Simulation summary

When GaRa$_2$GeN (space group #11) is calculated with r2SCAN+rVV10, the Ge 4p electron count per atom (filled states) is 3.5, the Ge 4p-band center vs. VBM (occupied states) is -1.36 eV, the N 2p electron count per atom (filled states) is 4.5 and the N 2p-band center vs. VBM (occupied states) is -2.08 eV. We ran r2SCAN on Pd8InGa2 (space group Immm) and found that its Ga 4s electron count per atom (filled states) is 1.2, its normalized first moment of the occupied Ga 4s projected density of states about E$_F$ is -6.93 eV, its Ga 4p electron count per atom (filled states) is 2.0 and its normalized first moment of the occupied Ga 4p projected density of states about E$_F$ is -3.62 eV. We ran r2SCAN+rVV10 on Pt$_2$CuTe$_4$ (space group #65) and found that its Te 5p electron count per atom (filled states) is 4.2 and its normalized first moment of the occupied Te 5p projected density of states about E$_F$ is -3.78 eV. We ran r2SCAN on In$_2$Sr (space group #74) and found that its In 5s electron count per atom (filled states) is 1.2, its normalized first moment of the occupied In 5s projected density of states about E$_F$ is -5.99 eV, its In 5p electron count per atom (filled states) is 2.5 and its normalized first moment of the occupied In 5p projected density of states about E$_F$ is -2.58 eV.